Calculated properties

When Ag2GaSbS4 (Pmn21) (at 300 K) is calculated with r²SCAN, the single-grain lattice thermal conductivity κl (a axis, 100 nm grain) is 0.87 W/(m K), the κL along b in a single 100 nm grain is 0.47 W/(m K) and the κL ∥ c (within one 100 nm grain) is 0.68 W/(m K).
When C14H12Co3N2O12 (P-1) is calculated with r2SCAN+rVV10, the average phonon frequency of the N atoms is 735 cm^-1, the average phonon frequency of the H atoms is 1688 cm^-1, the average phonon frequency of the Co atoms is 200 cm^-1, the average phonon frequency of the C atoms is 908 cm^-1 and the average phonon frequency of the O atoms is 474 cm^-1.
When AgNb(PO4)2 (C2/m) is calculated with r²SCAN, the strongest infrared line wavenumber is 897 cm^-1, the maximum IR mode intensity is 4405 km/mol, the total intensity of the IR-active modes is 16025 km/mol and the ωLO,max is 1272 cm^-1.
We ran r²SCAN on InSbO4 (Cmmm) (at 600 K) and found that its lattice heat conductivity is 15 W/(m K), its κL (isotopically pure) is 15 W/(m K), its κph with boundary scattering for 100 nm grains is 10 W/(m K), its thermal diffusivity of the lattice is 4.7 mm²/s, its constant-volume heat capacity is 3.09 MJ/(m³ K) and its heat-capacity-weighted anharmonic linewidth-to-frequency ratio in percent is 2.3.